an O vacancy near the interface of monoclinic HfO2(001) on amorphous SiO2, 0.8 Å into the monoclinic HfO2 from interface 2, at a site bonded to 2 Hf by TASK (remark: one site in one model; one charge is only metastable; the same calculation in HSE06 missed its lab check) → Et − EV (-1/-2, m-HfO₂) 5.53 eV